Simulation summary

## chalcopyrite copper aluminum sulfide, free holes
r2SCAN with spin–orbit coupling results
thermopower S with 1e+18 carriers/cm³ at 900 K: 809 uV/K
thermopower S with 1e+19 carriers/cm³ at 900 K: 610 uV/K
thermopower S with 1e+20 carriers/cm³ at 900 K: 414 uV/K
thermopower S with 1e+21 carriers/cm³ at 900 K: 232 uV/K

## triclinic K2GeSe3 (P-1), free holes
HSE06 with spin–orbit coupling results
thermopower S with 1e+18 carriers/cm³ at 900 K: 761 uV/K
thermopower S with 1e+19 carriers/cm³ at 900 K: 563 uV/K
thermopower S with 1e+20 carriers/cm³ at 900 K: 365 uV/K
thermopower S with 1e+21 carriers/cm³ at 900 K: 170 uV/K

## wurtzite-derived Zn3MoN4, CB electrons
HSE06 with spin–orbit coupling results
thermopower S with 1e+18 carriers/cm³ at 900 K: -809 uV/K
thermopower S with 1e+19 carriers/cm³ at 900 K: -611 uV/K
thermopower S with 1e+20 carriers/cm³ at 900 K: -412 uV/K
thermopower S with 1e+21 carriers/cm³ at 900 K: -216 uV/K

## rhombohedral Rb4CaBr6 (R-3c), free holes
HSE06 with spin–orbit coupling results
remark: The holes are so heavy that they may hop rather than move in bands, which the calculation assumes
thermopower S with 1e+18 carriers/cm³ at 900 K: 779 uV/K
thermopower S with 1e+19 carriers/cm³ at 900 K: 580 uV/K
thermopower S with 1e+20 carriers/cm³ at 900 K: 383 uV/K
thermopower S with 1e+21 carriers/cm³ at 900 K: 190 uV/K

## cubic BaLu2O4 (Fd-3m), free holes
r2SCAN with spin–orbit coupling results
thermopower S with 1e+18 carriers/cm³ at 900 K: 830 uV/K
thermopower S with 1e+19 carriers/cm³ at 900 K: 632 uV/K
thermopower S with 1e+20 carriers/cm³ at 900 K: 433 uV/K
thermopower S with 1e+21 carriers/cm³ at 900 K: 234 uV/K

## cubic cadmium peroxide, CB electrons
r2SCAN with spin–orbit coupling results
thermopower S with 1e+18 carriers/cm³ at 900 K: -794 uV/K
thermopower S with 1e+19 carriers/cm³ at 900 K: -595 uV/K
thermopower S with 1e+20 carriers/cm³ at 900 K: -396 uV/K
thermopower S with 1e+21 carriers/cm³ at 900 K: -194 uV/K

## rhombohedral Al3O3(PO4) (R3m), free holes
HSE06 with spin–orbit coupling results
thermopower S with 1e+18 carriers/cm³ at 900 K: 858 uV/K
thermopower S with 1e+19 carriers/cm³ at 900 K: 659 uV/K
thermopower S with 1e+20 carriers/cm³ at 900 K: 461 uV/K
thermopower S with 1e+21 carriers/cm³ at 900 K: 265 uV/K

## cubic ordered GaSb0.25As0.75 (P-43m), CB electrons
HSE06 with spin–orbit coupling results
thermopower S with 1e+18 carriers/cm³ at 900 K: -319 uV/K
thermopower S with 1e+19 carriers/cm³ at 900 K: -176 uV/K
thermopower S with 1e+20 carriers/cm³ at 900 K: -134 uV/K

## monoclinic K3YF6 (potassium hexafluoroyttrate) (P21/c), free holes
r2SCAN with spin–orbit coupling results
remark: The holes are so heavy that they may hop rather than move in bands, which the calculation assumes
thermopower S with 1e+18 carriers/cm³ at 900 K: 916 uV/K
thermopower S with 1e+19 carriers/cm³ at 900 K: 718 uV/K
thermopower S with 1e+20 carriers/cm³ at 900 K: 520 uV/K
thermopower S with 1e+21 carriers/cm³ at 900 K: 322 uV/K

## rhombohedral KPt2Se3 (R-3m), CB electrons
HSE06 with spin–orbit coupling results
thermopower S with 1e+18 carriers/cm³ at 900 K: -615 uV/K
thermopower S with 1e+19 carriers/cm³ at 900 K: -418 uV/K
thermopower S with 1e+20 carriers/cm³ at 900 K: -227 uV/K
thermopower S with 1e+21 carriers/cm³ at 900 K: -80 uV/K

## monoclinic Ca5SnS6 (C2/m), CB electrons
r2SCAN with spin–orbit coupling results
thermopower S with 1e+18 carriers/cm³ at 900 K: -651 uV/K
thermopower S with 1e+19 carriers/cm³ at 900 K: -453 uV/K
thermopower S with 1e+20 carriers/cm³ at 900 K: -259 uV/K
thermopower S with 1e+21 carriers/cm³ at 900 K: -89 uV/K

## monoclinic ordered AgAlTe0.5Se1.5 (C2), free holes
r2SCAN with spin–orbit coupling results
thermopower S with 1e+18 carriers/cm³ at 900 K: 750 uV/K
thermopower S with 1e+19 carriers/cm³ at 900 K: 552 uV/K
thermopower S with 1e+20 carriers/cm³ at 900 K: 356 uV/K
thermopower S with 1e+21 carriers/cm³ at 900 K: 173 uV/K

## orthorhombic BaTeF6 (Fdd2), CB electrons
HSE06 with spin–orbit coupling results
thermopower S with 1e+18 carriers/cm³ at 900 K: -748 uV/K
thermopower S with 1e+19 carriers/cm³ at 900 K: -549 uV/K
thermopower S with 1e+20 carriers/cm³ at 900 K: -351 uV/K
thermopower S with 1e+21 carriers/cm³ at 900 K: -151 uV/K

## Ca2TiO4 (I4/mmm), electrons
HSE06 with spin–orbit coupling results
thermopower S with 1e+18 carriers/cm³ at 900 K: -636 uV/K
thermopower S with 1e+19 carriers/cm³ at 900 K: -438 uV/K
thermopower S with 1e+20 carriers/cm³ at 900 K: -240 uV/K
thermopower S with 1e+21 carriers/cm³ at 900 K: -62 uV/K

## triclinic Cd(N2H5)2(SO4)2 (cadmium hydrazinium sulfate) (P-1), CB electrons
r2SCAN with spin–orbit coupling results
thermopower S with 1e+18 carriers/cm³ at 900 K: -617 uV/K
thermopower S with 1e+19 carriers/cm³ at 900 K: -420 uV/K
thermopower S with 1e+20 carriers/cm³ at 900 K: -227 uV/K
thermopower S with 1e+21 carriers/cm³ at 900 K: -73 uV/K

## rhombohedral CuRhS2 (R-3m), CB electrons
HSE06 with spin–orbit coupling results
thermopower S with 1e+18 carriers/cm³ at 900 K: -680 uV/K
thermopower S with 1e+19 carriers/cm³ at 900 K: -482 uV/K
thermopower S with 1e+20 carriers/cm³ at 900 K: -289 uV/K
thermopower S with 1e+21 carriers/cm³ at 900 K: -132 uV/K